Calculated properties

Ag-Cu-Sn compound AgCuSn in I4/mmm
functional: PBE
density of states within about 0.2 eV of the Fermi level: 0.338 states/eV per atom
shear modulus (Hill average): 13.69 GPa
Young's modulus (Hill average): 38.53 GPa
elastic constant C11: 96.31 GPa
elastic constant C12: 37.65 GPa
elastic constant C13: 62.84 GPa

α-Si₂W, (101)-oriented surface, 8.9 Å slab
functional: PBEsol
density of states within about 0.2 eV of the Fermi level: 0.442 states/eV per atom

Hf₂S (hafnium sulfide) in P6₃/mmc
functional: PBE
density of states within about 0.2 eV of the Fermi level: 0.420 states/eV per atom

FeCo3 in Pmmm, (110) surface, 4.0 Å film
functional: PBEsol
density of states within about 0.2 eV of the Fermi level: 1.316 states/eV per atom
spin polarisation near the Fermi level: -66.91 %
largest spin moment on one atom: 2.680 μB

Zr-Mn-Au-In compound ZrMnAuIn in P4mm, (110)-oriented surface, 4.9 Å slab
functional: PBE
density of states within about 0.2 eV of the Fermi level: 0.792 states/eV per atom
spin polarisation near the Fermi level: -37.59 %
largest spin moment on one atom: 3.356 μB

Ti3SnSe8 in P-3m1, sheet, 2 layers
functional: LDA
remark: doubtful
density of states within about 0.2 eV of the Fermi level: 0.248 states/eV per atom

TiWGe2Si2 in F222, (110) surface, 8.2 Å film
functional: PBEsol
density of states within about 0.2 eV of the Fermi level: 0.583 states/eV per atom

Ta-Nb-W compound TaNbW₂ in C2/c
functional: LDA
density of states within about 0.2 eV of the Fermi level: 0.728 states/eV per atom

TaNbN (tantalum niobium nitride) in P3m1
functional: PW91
density of states within about 0.2 eV of the Fermi level: 0.379 states/eV per atom
mean Fermi velocity: 6.395 10⁵ m/s

FeCoNi in I4mm, (100) surface, 3.7 Å film
functional: PBEsol
density of states within about 0.2 eV of the Fermi level: 1.215 states/eV per atom
spin polarisation near the Fermi level: -73.66 %
largest spin moment on one atom: 2.804 μB

CoGeNiSi, thin (001)-oriented layer, ~9 Å thick, indexed on the ordered crystal's axes, outermost Co replaced by Pt
functional: PBEsol
density of states within about 0.2 eV of the Fermi level: 0.465 states/eV per atom

rock-salt HfN in Fm3̄m
functional: BLYP
density of states within about 0.2 eV of the Fermi level: 0.299 states/eV per atom
mean Fermi velocity: 11.13 10⁵ m/s

rhombohedral Sb in R3̄m, (112̄0)-oriented surface, 8.8 Å slab
functional: LDA
remark: doubtful
density of states within about 0.2 eV of the Fermi level: 0.177 states/eV per atom

GeSi₃ in Cc
functional: PBEsol
density of states within about 0.2 eV of the Fermi level: 0.125 states/eV per atom

NbWS₄ (niobium tungsten sulfide) in Pm
functional: PBE+D3(BJ)
density of states within about 0.2 eV of the Fermi level: 0.441 states/eV per atom

Co in Fd-3m, (111) surface, 9.4 Å film
functional: PBE
density of states within about 0.2 eV of the Fermi level: 1.226 states/eV per atom
spin polarisation near the Fermi level: -73.61 %
largest spin moment on one atom: 1.842 μB